{"formula": "zirconium oxide (ZrO2)", "sg": "Pca2_1", "case": "+1% biaxial (010) strain at constant perpendicular cell length", "observed": "unstrained ZrO2 (phase not stated): band gap = 5.8 eV", "xc": "DSH", "calculated Eg [eV]": 6.44}
{"formula": "silver tetrachloroaurate (AgAuCl4)", "sg": "C2/c", "case": "biaxially strained by +2% in the (001) plane", "xc": "SOGGA11-X", "calculated Eg [eV]": 3.84}